Cl_O in a-InGaZnO₄ (cooling rate 3 K/ps), at an O site originally bonded to Ga at 1.87 Å, Zn at 2.06 Å, In at 2.12 Å
functional: HSE06 (relaxed in HSE06)
remark: a learned potential made the glass; not checked against measurements; one site in one model
energy change on filling the oxygen vacancy from ½Cl₂ (charge 0 before and +1 after, Fermi level at the conduction band edge, negative if favourable): -2.31 eV
energy change on filling the oxygen vacancy from ½Cl₂ (charge +2 before and +1 after, Fermi level at the conduction band edge, negative if favourable): -2.55 eV

*MoO(OH)F₂ → *MoO₂F₂ + *H over Mo(110)
functional: rev-vdW-DF2
remark: this method puts whole depositions too far uphill
reaction energy at infinite separation of the adsorbed species: -1.00 eV

GaN(10-10) with each surface Ga terminated by one F and each surface N by one H, etch step *NH + HF(g) → F (on 1 Ga) + *NH-H (HF splitting its H-F bond), 0.99 nm² cell
functional: HSE06-D3(BJ)//r2SCAN+rVV10
computed thin-slab energy gap before the reaction step, taking surface states into account: 3.85 eV
vacuum-referenced highest occupied eigenvalue of the slab prior to the step: -8.71 eV
energy of the lowest unoccupied state of the initial slab, referenced to vacuum: -4.86 eV
computed transition-state bandgap of the thin slab with surface states: 3.86 eV
computed thin-slab band gap including surface states with the products adsorbed: 3.86 eV

tantalum phosphide [I4₁md, tetragonal], freestanding [100]-oriented nanowire, 0.49 nm in diameter,, 4 atoms per repeat, as Ta2P2
functional: PBEsol + non-self-consistent spin-orbit coupling on rescaled r2SCAN geometries
broadened density of states at the Fermi level (EF in the band gap): 0.585 states/(eV atom)

α-cristobalite SiO₂(101) terminated by 4.9 non-geminal single silanol groups per nm², reaction O-AlMe2* + H2O → O-AlMe(OH)* + CH4 (co-reactant's ligand exchange; following O-H* + AlMe3 → O-AlMe2* + CH4; the grafted Al is bonded to one O and one OH of the surface), 1.63 nm² cell
functional: transition-state theory on r2SCAN+rVV10
remark: this method missed its lab check on barriers
common logarithm of the barrier-crossing frequency per free site, in s⁻¹, from the gas at 1 Torr and 200 °C: 4.9
common logarithm of the barrier-crossing frequency per free site, in s⁻¹, from the gas at 1 Torr and 300 °C: 4.4
common logarithm of the barrier-crossing frequency per free site, in s⁻¹, from the gas at 1 Torr and 400 °C: 4.0
log k (base 10, s⁻¹) referenced to the adsorbed state, T = 100 °C: 3.8
log k (base 10, s⁻¹) referenced to the adsorbed state, T = 200 °C: 5.4
log k (base 10, s⁻¹) referenced to the adsorbed state, T = 300 °C: 6.4

Ce-doped tetragonal HfO₂ (P42/nmc) with 6.25% of the cation sites substituted, clamped to the polar phase's (111) plane at +2% biaxial strain, in its own lowest orientation, one quasi-random Hf30Ce2O64 cell
functional: PBEsol
remark: not checked against measurements; the tetragonal cell is distorted, and is tetragonal only on average
shortest pseudocubic lattice parameter: 5.081 Å
intermediate pseudocubic lattice constant: 5.119 Å
length of the longest pseudocubic cell edge: 5.216 Å

a-In–Ga–Zn–O with cation ratio In:Ga:Zn = 4:2:3, O atom (neighbours Ga at 1.93 Å (which has 5 O), Zn at 1.98 Å (4 O), In at 2.20 Å (6 O), In at 2.26 Å (5 O); 2.48 Å from the defect) at an O vacancy holding one H (charge +1; as H on metal; the missing O was bonded to 3 In and 1 Zn; nearest metals In at 2.1 Å, In at 2.3 Å, Zn at 2.3 Å, In at 2.4 Å and Zn at 3.2 Å)
functional: r2SCAN
remark: such values missed their lab check; a learned potential made the glass; the sign means little, as η is near 1
¹⁷O QCC (C_Q): -2.38 MHz
EFG asymmetry parameter η: 0.93

silicon, substitutional Mn (Mn_Si), net spin 2 μB at charge +1 and 3 μB at charge 0
functional: HSE06
remark: may be a broken-symmetry spin state; such values missed their lab check
full width at half maximum of the emission band at 0 K for electron capture at charge +1: 0.10 eV
full width at half maximum of the emission band at 0 K for hole capture at charge 0: 0.11 eV

A-type lanthanum(III) oxide, Cu incorporated on the La sublattice (Cu_La), in its lowest form at each charge
functional: r2SCAN
remark: not checked against measurements
minimum principal component of the elastic dipole tensor for q = 0 (positive = expansive): -8.4 eV
median of the three elastic dipole tensor eigenvalues for the defect with charge 0 (positive when the crystal tends to expand): -2.0 eV
maximum eigenvalue of the elastic dipole tensor Pij for q = 0 (positive = expansive): 2.2 eV

indium(III) arsenide, Mo incorporated on the In sublattice (Mo_In), with the pure elements as reservoirs
functional: r2SCAN+rVV10 with HSE06 band edges
remark: not checked against measurements
defect formation enthalpy with the Fermi energy at midgap: 1.94 eV
equilibrium charge state for a mid-gap Fermi level: 1 e

amorphous HfO₂ surface bearing 6.7 OH groups per nm², reaction O-H* + MoO2Br2 → O-MoO2Br* + HBr, 1.19 nm² cell
functional: r2SCAN+rVV10
remark: this method missed its lab check on barriers; one patch of a glass that a learned potential made
reaction barrier from the adsorbed state: 0.88 eV
transition-state energy relative to the separated reactants: -1.13 eV

•Ga≡N3 defect near the interface of SiO₂ on polar-face GaN, 0.7 Å into the GaN from interface 1, the Ga face, (0001), of GaN against SiO2, total charge 0, reaction: Ga-H + HF → Ga-F + H2
functional: r2SCAN+rVV10 + transition-state theory with a kT/h prefactor
remark: one path at one site in one model; the H2 is bound to the site; an end point may not be fully relaxed; more than one step, with one saddle converged; not checked against measurements
decadic logarithm of the forward rate constant in 1/s, corrected for zero-point energy, at 125 °C: 9.5
decadic logarithm of the forward rate constant in 1/s, corrected for zero-point energy, at 400 °C: 11.1